Calculated properties

compound; space group; system; method; mean outward shift of the defect site's first shell of neighbours [Å]; largest shift of a host atom [Å]
Ge13Si3; Cm; neutral Ge vacancy (site 1 of 10), 32-atom cell; PBEsol; -0.282; 0.390
ordered Si1.25Ge1.75N4; #1; neutral vacancy on the nitrogen sublattice (site 16 of 16), 28-site supercell; PBE; -0.080; 0.216
ordered W0.25Mo0.75Te2; #187; neutral tungsten on the tellurium site (site 3 of 4), 36-site supercell; rVV10; -0.177; 0.177
WSSe; #164; neutral vacancy on the selenium sublattice, 24-site supercell; PBE+D3(BJ); -0.067; 0.083
hexagonal BiNa3; #194; neutral vacancy on the bismuth sublattice, 24-site supercell; r²SCAN; 0.169; 0.186
ZrSrAs2; #166; neutral vacancy on the zirconium sublattice, 28-site supercell; PBEsol; -0.004; 0.093
AuPt3Sr4As4; #25; neutral vacancy on the platinum sublattice (site 2 of 3), 24-site supercell; PBE; 0.078; 0.079
ordered Ga0.75Al0.25N; #156; neutral vacancy on the nitrogen sublattice (site 4 of 4), 32-site supercell; PBE; -0.054; 0.074
CdSiP2; #156; neutral cadmium on the phosphorus site (next to 1 Cd and 3 Si), 36-site supercell; LDA; 0.184; 0.363
ordered BiSbS0.5Te2.5; #2; neutral sulfur on the antimony site, 30-site supercell; PBE+D3(BJ); 0.129; 0.478
Li2ZnOSe; P4/mmm; neutral Se-on-Zn antisite, 40-atom cell; PBE; 0.033; 0.355
SnTi2Pb3O9; #99; neutral vacancy on the titanium sublattice (site 2 of 2), 30-site supercell; r²SCAN; 0.128; 0.356
HfTaCN; P1; neutral C vacancy (next to 1 Hf and 5 Ta), 24-atom cell; PBEsol; 0.047; 0.103
TaZrBa2O6; #225; neutral vacancy on the tantalum sublattice, 40-site supercell; PBEsol; 0.144; 0.228
WB4; #71; neutral vacancy on the tungsten sublattice, +1.5% biaxial strain in the (001) plane, 40-atom supercell; PBEsol; -0.057; 0.083
Mg2Cd2Se3Te; P3m1; neutral Mg vacancy (next to 4 Se), 32-atom cell; PBE; 0.066; 0.211
In6LaLi; #123; neutral vacancy on the indium sublattice (next to 8 In and 4 La), 32-site supercell; PBEsol; -0.028; 0.059
Au5Sn; R32; neutral Au vacancy (next to 10 Au and 2 Sn), 24-atom cell; PBEsol; -0.053; 0.115
GeO2; #96; neutral vacancy on the germanium sublattice, 24-site supercell; PBE; -0.366; 0.628
Zr3Hf3N8; Imm2; neutral Hf vacancy (6-fold site), 28-atom cell; PBE; 0.231; 0.241
Al2InSb3; #156; neutral vacancy on the aluminum sublattice (site 2 of 2), 24-site supercell; LDA; -0.482; 1.846
ordered W0.5Mo0.5STe; #156; neutral vacancy on the molybdenum sublattice, 24-site supercell; PBE+D3(BJ); -0.065; 0.151
ordered In0.25Ga0.75Se; #156; neutral vacancy on the gallium sublattice (site 1 of 3), -1% biaxial strain in the (0001) plane, 32-atom supercell; PBE+D3(BJ); -0.456; 0.823
Sc2Ge2Te5; #164; neutral tellurium on the germanium site, 36-site supercell; rev-vdW-DF2; 0.147; 0.167